Computed values

AlGaP2 (P-4m2) | r2SCAN | mean Ga Bader volume: 14.8 Å3 | mean Al Bader volume: 6.3 Å3 | mean P Bader volume: 30.3 Å3
Ru5TaV4 (P4/mmm) | r2SCAN | mean Ta Bader volume: 15.0 Å3 | mean V Bader volume: 9.1 Å3 | mean Ru Bader volume: 17.5 Å3